formula & symmetry & system & method & remark & result \\
\hline
HfNi2Ga(110) & Fm-3m, #225 & 4.2 Å thick film & AM05 & - & vacuum work function 3.62 eV \\
LaAu2ZnAl(100) & I-4m2, #119 & 4.2 Å thick film & HSE06 & - & vacuum work function 3.82 eV \\
PdNiGe & P4/nmm & neutral N interstitial, 24-atom cell & PBEsol & - & average DOS within approximately ±0.4 eV of the Fermi level 0.424 states/eV per atom \\
InGa2Sn & P4/nmm & - & r2SCAN-L & doubtful: it includes the strain energy of another functional's geometry & formation enthalpy 0.15 eV atom⁻¹ \\
Pd2AuSi4(10-11) & R-3m, #166 & 10.0 Å thick film & rev-vdW-DF2 & - & average DOS within approximately ±0.2 eV of the Fermi level 0.321 states/eV per atom \\
anti-ThCr2Si2-type La2BiO2 & - & Ga_Bi, on 1 of 5 sublattice sites & r2SCAN-L & - & average DOS within approximately ±0.4 eV of the Fermi level 0.302 states/eV per atom \\
AlB2-type NbB2 & P6/mmm, #191 & Cd_Nb, on 1 of 8 sublattice sites & r2SCAN & - & a-axis length 3.094 Å; lattice constant c 3.416 Å; average nearest-neighbor distance at the 12-coordinate dopant site 2.509 Å; atomic volume change ΔΩ/Ω_0 2.332 % \\
Ca4CuAg3Te4F4 & I-42m, #121 & - & PBEsol+D3 & doubtful: it includes the strain energy of another functional's geometry & ΔH_mix relative to CaCuTeF (P4/nmm) and CaAgTeF (P4/nmm) -1.987 meV atom⁻¹ \\
Pd14ZnAs & Amm2, #38 & Cu_Pd (site 1 of 7), on 1 of 28 sublattice sites & HSE06 & - & average DOS within approximately ±0.4 eV of the Fermi level 0.667 states/eV per atom \\
GaAl7P8 & P-42m, #111 & V_Al^0 (site 2 of 4), 64-atom supercell & r2SCAN & - & net spin magnetic moment per cell 3 μB; largest on-site spin moment 0.373 μB \\
In5AlAs2Sb4 & P1, #1 & P_Sb (site 2 of 4), on 1 of 12 sublattice sites & HISS & doubtful & computed largest E_g near the Fermi energy 0.389 eV; computed electronic gap between occupied and empty levels 0.389 eV \\
MnFeAl(100) & P4/nmm, #129 & 7.0 Å thick film & rev-vdW-DF2 & doubtful: it includes the strain energy of another functional's geometry & E_surf 2.68 J/m^2 \\
rhombohedral Ni3C & - & Ta_Ni, on 1 of 24 sublattice sites & HISS & - & average DOS within approximately ±0.4 eV of the Fermi level 0.287 states/eV per atom \\
HfZrAsP(11-20) & R3m, #160 & 5.5 Å thick film & N12 & - & E_surf 1.95 J/m^2 \\
BiCrF6 & R-3, #148 & Cr_i^0, 32-atom supercell & DD-PBE0 & doubtful: the run may have ended in a false, metastable or unconverged electronic or spin state & computed largest E_g near the Fermi energy 2.608 eV; computed electronic gap between occupied and empty levels 0.000 eV \\
NaCaIrH6 & F-43m, #216 & H_i^0, 72-atom supercell & r2SCANh & doubtful & net spin magnetic moment per cell 0.250 μB; largest on-site spin moment 0.026 μB \\
ScNi4Zn & F-43m, #216 & V_Ni^0, 24-atom supercell & LDA & - & average DOS within approximately ±0.4 eV of the Fermi level 0.852 states/eV per atom \\
Cu3AgGe4P4S4 & R3m, #160 & - & HSE06 & doubtful: it includes the strain energy of another functional's geometry & ΔH_mix relative to CuGePS (R3m) and AgGePS (R3m) 13.37 meV atom⁻¹ \\
1T''-VTe2 & - & two-dimensional crystal, 1L & HSE03 & - & computed band gap 0.00 eV \\
AgIn2AsSe2(100) & I-4m2, #119 & 10.7 Å thick film & PBEsol & - & E_surf 0.45 J/m^2 \\
InGaZnO4 & R3m, #160 & Ir_Ga, on 1 of 4 sublattice sites & r2SCAN+D3(BJ)-ATM & - & net spin magnetic moment per cell 2 μB \\
Ba3Zn4Ga2 & C2/m, #12 & Al_Zn (next to 2 Ga and 1 Zn), on 1 of 12 sublattice sites & HSE06 & - & average DOS within approximately ±0.4 eV of the Fermi level 0.631 states/eV per atom \\
Rb2PtH6 & Fm-3m, #225 & V_Rb^0, 36-atom supercell & DD-RSH-CAM & - & computed electronic gap between occupied and empty levels 0.000 eV; net spin magnetic moment per cell 1 μB; largest on-site spin moment 0.022 μB \\
Rb2PdH4 & P4_2/mnm, #136 & Sb_Pd, on 1 of 8 sublattice sites & r2SCAN & - & net spin magnetic moment per cell 1 μB; largest on-site spin moment 0.082 μB \\